Within GGA-PBEsol, NbMoCo$_{6}$ (space group P4/mmm) is found to have a volume of 11.5 Å³ per atom.
Within r²SCAN, La$_{2}$SnN$_{2}$Se$_{2}$ (space group I4/mmm) is found to have a formation energy of -1.43 eV per atom.